Simulation summary

According to HSE06 hybrid DFT, Ga_As–O_As in zinc-blende gallium arsenide (in its lowest form at each charge) (remark: the spin is unsure; it may have changed its form) has a change in formation energy at +2% biaxial strain in the (001) plane in the most favourable orientation (charge +1, Fermi level at the valence band top) of 55 meV and a change in formation energy at -1% strain under uniaxial stress along [110] in the most favourable orientation (charge +1, Fermi level at the valence band top) of -89 meV.